First-principles data

Calculations on a two-dimensional crystal of ordered AlSe₀.₅S₀.₅ with DFT-PBE (remark: doubtful) yield a conduction band minimum below the vacuum level of 4.25 eV. Calculations on a two-dimensional crystal of CdNi₂Br₆ with DFT (LDA) yield a conduction band minimum below the vacuum level of 5.41 eV. Calculations on a two-dimensional crystal of ordered GeS₀.₅Se₀.₅ (-1% in-plane biaxial strain) with PBE+SOC yield a conduction band minimum below the vacuum level of 3.36 eV. Calculations on a two-dimensional crystal of PbPTe₃ with DFT-r2SCAN yield a conduction band minimum below the vacuum level of 4.04 eV. With DFT-r2SCAN, we obtain for a two-dimensional crystal of ordered In₀.₅Ga₀.₅Te (remark: doubtful) a conduction band minimum below the vacuum level of 3.86 eV. With DFT-PBEsol, we obtain for a two-dimensional crystal of PbCl₂ a conduction band minimum below the vacuum level of 4.30 eV. With DFT-PBE, we obtain for a two-dimensional crystal of SbP (+3% in-plane biaxial strain) (remark: doubtful) a conduction band minimum below the vacuum level of 4.15 eV. With DFT-PBEsol, we obtain for a sheet of HgGeSe2 (remark: doubtful) a conduction band minimum below the vacuum level of 5.42 eV.